With r²SCAN+U, we obtain for tetragonal KMnClF$_2$ [P4/mmm] a mean atomic volume of 18 Å3/atom.
With r²SCAN+rVV10, we obtain for BaLaAgCl6 [P-31c, no. 163] a mean atomic volume of 32 Å3/atom.
Calculations on monoclinic Tl$_2$U$_2$TiSe$_6$ [C2/m] with r²SCAN+rVV10 yield a mean atomic volume of 29 Å3/atom.
With r²SCAN, we obtain for RbNa2SbF6 [R3] a mean atomic volume of 16 Å3/atom.
Calculations on tetragonal Hg$_2$SiTe$_4$ [I$\bar{4}$] with r²SCAN+rVV10 yield a mean atomic volume of 32 Å3/atom.
With r²SCAN, we obtain for Ba2Au6AlGe [Immm] a mean atomic volume of 25 Å3/atom.
With r²SCAN, we obtain for rhombohedral Ir$_2$Cu$_3$ [R$\bar{3}$m] a mean atomic volume of 13 Å3/atom.
Calculations on AcFeO3 [Pm-3m] with r²SCAN+U yield a mean atomic volume of 13 Å3/atom.